Computed values

crystal, symmetry, method, result
Li4InRh3O8, R-3m, r2SCAN shifted to the HSE06 gap, direct absorption onset at α = 1 μm⁻¹ 3.48 eV; theoretical onset energy in excess of the band gap E_g 0.19 eV; direct absorption onset at α = 10 μm⁻¹ 3.73 eV; absorption coefficient at 589 nm from direct transitions 0.00 per μm; limiting efficiency of a 0.5-micrometre-thick solar cell based on the direct absorption spectrum 1.4 %
V₂Ni₂₁B₆, "Fm3̄m, No. 225", DFT-r2SCAN, density of states at the Fermi energy 0.74 per eV per atom
Zr₄Rh₃Cu, "Pmmm, No. 47", DFT-r2SCAN, reflectivity at 450 nm 32 %; reflectivity at 550 nm 49 %; reflectivity at 633 nm 62 %; reflectivity at 650 nm 64 %
Na₃Cu(AsO₄)(CO₃), "P2₁/m, No. 11", r2SCAN+U, "As 4p PDOS per atom integrated over occupied states 1.2; arsenic 4p band centre (filled states only, valence band top at zero) -4.73 eV; O 2p PDOS per atom integrated over occupied states 5.0; oxygen 2p band centre (filled states only, valence band top at zero) -2.75 eV"
Cs₂PbCrCl₆, "I4/m, No. 87", r2SCAN+U+rVV10, theoretical E_g 1.2 eV
La2Pt4CuP3, P-4m2, DFT-r2SCAN, magnitude of e²qQ/h at the Cu site 13.9 MHz; highest nuclear quadrupole resonance frequency of copper 6.96 MHz
RbBiOsO₆, "P312, No. 149", r2SCAN with spin–orbit coupling, spin-splitting energy ΔE (VB) 17 meV; spin-orbit-induced spin splitting in the conduction band 200 meV
NiV₂Se₄S₂, "C2/m, No. 12", r2SCAN+rVV10, unscreened free-carrier plasma energy ħω_p 2.11 eV; lowest principal unscreened plasma frequency 0.61 eV; position of the lowest plasmon resonance 7.20 eV; solar absorptivity of the opaque material 57 %; luminous transmittance of a 10 nm thick film 32 %; hyperbolic bandwidth 0.10 eV
Ba2Y3Sn4, P21/c, DFT-r2SCAN, plasma frequency ω_p 0.77 eV; root-mean-square Fermi velocity 1.97 ×10⁵ m/s; ρ_0 × λ 186 ×10⁻¹⁶ Ω m²; minimum plasma energy ħω_p 0.52 eV; max. plasma freq. 0.97 eV; product of resistivity and electron mean free path along the most favourable axis 131 ×10⁻¹⁶ Ω m²
Hf5Sn4, P63/mcm, DFT-r2SCAN, average Bader volume of Hf 17.1 Å3; average Bader volume of Sn 27.2 Å3
Pr3Ni6Si2, Im-3m, DFT-r2SCAN, "ε″ (interband, 0.5 eV) 66; ε″ (interband, 0.75 eV) 59; ε″ (interband, 1 eV) 36; ε″ (interband, 1.25 eV) 34; ε″ (interband, 1.5 eV) 50; ε″ (interband, 2 eV) 23"
BaGeSe2, Pmc21, r2SCAN+rVV10, magnitude of e²qQ/h at the Ge site 68.2 MHz; highest nuclear quadrupole resonance frequency of germanium 11.4 MHz